Calculated properties

[r2SCAN meta-GGA] Nb (space group Im-3m), Si on Nb's site at the top of the slip by 1/2[1-11] on (110) (remark: not checked against measurements): E_seg at the site nearest the fault plane, negative for binding = -0.201 eV, change in fault energy per 1% of sites, estimated for a dilute random solid solution = -3.1 mJ/m²
[harmonic transition-state theory on r²SCAN+rVV10//rev-vdW-DF2] decomposition of surface-bound CH3CHCH2 to surface-bound CH3CHCH and hydrogen adatom on Ir(111) (remark: the same calculation in rev-vdW-DF2 missed its lab check on barriers): log10(k1/s⁻¹), forward step, T = 200 °C = 12.0, log10(k1/s⁻¹), forward step, T = 300 °C = 12.1, log10(k1/s⁻¹), forward step, T = 400 °C = 12.2, log10 of the site-normalized backward rate constant in s⁻¹ at unit coverages, 300 °C = 8.5, log₁₀ of the surface reaction probability per collision from the gas phase at 300 °C = 0.0